{"compound": "InGa2PAs2", "space_group": "#156", "method": "PBE+D3(BJ)", "remark": "doubtful: it includes the strain energy of another functional's geometry", "E_f [eV per atom]": -0.25}
{"compound": "BaSrZr2O6", "space_group": "#225", "method": "PBEsol", "remark": "doubtful: it includes the strain energy of another functional's geometry", "E_f [eV per atom]": -3.37}
{"compound": "Hf6TaCo3C8", "space_group": "#191", "method": "PBE", "E_f [eV per atom]": -0.03}
{"compound": "CaCr2Si2O8", "space_group": "#165", "method": "PBE+U", "E_f [eV per atom]": -2.78}
{"compound": "BaAg2SnSe4", "space_group": "I222", "method": "r2SCAN", "remark": "doubtful: it includes the strain energy of another functional's geometry", "E_f [eV per atom]": -0.87}
{"compound": "LuPb2VO6", "space_group": "P4/mmm", "method": "AM05", "remark": "doubtful: it includes the strain energy of another functional's geometry", "E_f [eV per atom]": -2.10}
{"compound": "TaMoS2Se2", "space_group": "#156", "method": "PBE+D3(BJ)", "E_f [eV per atom]": -0.88}
{"compound": "HfN", "space_group": "P63/mmc", "system": "started as NiAs type", "method": "PBEsol", "E_f [eV per atom]": -1.61, "measured": "HfN (B1, Fm-3m): formation enthalpy = -88.2 kcal/mol, or -1.91 eV/atom (298 K)"}
{"compound": "YScInN3", "space_group": "#107", "method": "optB86b-vdW", "remark": "doubtful: it includes the strain energy of another functional's geometry", "E_f [eV per atom]": -1.28}
{"compound": "InScN2", "space_group": "#156", "method": "PBEsol", "E_f [eV per atom]": -0.88}
{"compound": "PtNbSe2Te2", "space_group": "#156", "method": "PBEsol", "remark": "doubtful: it includes the strain energy of another functional's geometry", "E_f [eV per atom]": -0.33}
{"compound": "AgNaCl2", "space_group": "#166", "method": "PET-OMat-S (machine-learned potential)", "E_f [eV per atom]": -1.26}